First-principles data

formula & space group & case & theory & remark & result \\
\hline
tetragonal AgIrCa2C & P4/mmm, No. 123 & - & DFT-r2SCAN & - & abs(C_Q) for Ir 1765 MHz; highest NQR transition frequency for Ir 882 MHz; V_zz(Ag) 0.41 ×10²¹ V/m²; asymmetry parameter of the electric field gradient at Ag 0.00 \\
cubic LaSe (100)/sillenite-type Bi12SiO20 (100) stack & - & - & r2SCAN+rVV10 with HSE06 band edges & this method failed a lab check: a barrier's change between two metals on one substrate & electron Schottky barrier 0.07 eV \\
Bi4Te3Se3 & R3m & electrons & r2SCAN+SOC & The undoped crystal's own electrons and holes change the coefficient by 10 μV/K or more up to 10¹⁹ per cm³ at 300 K, up to 10¹⁹ at 600 K and up to 10²⁰ at 900 K, and the second set's often at heavier doping and lower temperature too. Those values, of which some even have their sign reversed, hang on the gap, and on giving electrons and holes the same relaxation time. r2SCAN usually makes a gap too narrow. HSE06 gives these bands a gap of 0.17 eV & thermoelectric power (TEP) at 300 K with doping of 1e+18 per cubic centimetre -63 μV K⁻¹ \\
monoclinic SnAuF & C2, No. 5 & recoil-free γ-ray resonance absorption by gold-197 & DFT-r2SCAN & - & QS(Au) 2.78 mm/s; V_zz(Au) 26.2 ×10²¹ V/m²; asymmetry parameter of the electric field gradient at Au 0.02 \\
rhombohedral CuBa & R-3m, No. 166 & - & r2SCAN+rVV10 & - & N(E_F) 0.59 per eV per atom; band-structure Sommerfeld coefficient γ_band 2.78 mJ/(mol K²) \\
orthorhombic InZnON & Pmc2_1, No. 26 & hole-type charge carriers & HSE06+SOC & - & thermoelectric power (TEP) at 600 K with doping of 1e+18 per cubic centimetre 706 μV K⁻¹; thermoelectric power (TEP) at 600 K with doping of 1e+19 per cubic centimetre 508 μV K⁻¹; thermoelectric power (TEP) at 600 K with doping of 1e+20 per cubic centimetre 312 μV K⁻¹; thermoelectric power (TEP) at 600 K with doping of 1e+21 per cubic centimetre 139 μV K⁻¹ \\
Sr2Hf3O8 & C2/m & Fe on Hf's site, site 4h at 0 0.26 0.5, in the growth that favours it most & r2SCAN with HSE06 band edges & - & formation energy in the -4 charge state with the Fermi level at the valence band maximum 19.18 eV \\
orthorhombic ZnAuZrHf & Amm2, No. 38 & - & DFT-r2SCAN & - & asymmetry parameter of the electric field gradient at Hf 0.55; highest NQR transition frequency for Hf 184 MHz \\
Ag2HgSiTe2Se2 & C2 & - & r2SCAN+rVV10 & - & V_zz(Hg) 25.7 ×10²¹ V/m²; asymmetry parameter of the electric field gradient at Hg 0.88; abs(C_Q) for Hg 240 MHz; highest NQR transition frequency for Hg 135 MHz \\
hexagonal SrH2 & P6_3/mmc, No. 194 & - & r2SCAN+SOC & - & intrinsic thermopower at 900 K 79 μV K⁻¹ \\
In0.25Ga0.75P/In0.4375Al0.5Ga0.0625P heterojunction (substrate: In0.25Ga0.75P(001)) & - & - & HSE06+SOC & - & conduction band discontinuity ΔE_c (positive if higher in the second layer) -0.341 eV \\
orthorhombic ZnLa4N2 & Cmcm, No. 63 & - & DFT-r2SCAN & - & energy above the convex hull 96 meV atom⁻¹; cohesive energy E_c 4.74 eV/atom; N(E_F) 0.64 per eV per atom; band-structure Sommerfeld coefficient γ_band 10.57 mJ/(mol K²); D_calc 6.46 g/cm^3 \\
monoclinic BiAu8Ag2 & C2/m, No. 12 & - & DFT-r2SCAN & - & asymmetry parameter of the electric field gradient at Bi 0.02 \\
Ca2MnIrO6 & C2/m & - & r2SCAN+U & - & abs(C_Q) for Mn 7.60 MHz; highest NQR transition frequency for Mn 2.25 MHz; V_zz(Ir) -15.4 ×10²¹ V/m²; asymmetry parameter of the electric field gradient at Ir 0.13; abs(C_Q) for Ir 304 MHz; highest NQR transition frequency for Ir 152 MHz \\
tetragonal MnW4V5 & P4/mmm, No. 123 & - & DFT-r2SCAN & - & C44 55.4 GPa; C66 41.2 GPa \\
tetragonal IrSc2Si2 & P4/mbm, No. 127 & - & DFT-r2SCAN & - & A^U 5.6 \\